When ScNiC2 (space group Amm2, No. 38) is calculated with r2SCAN, the energy of formation is -0.39 eV per atom.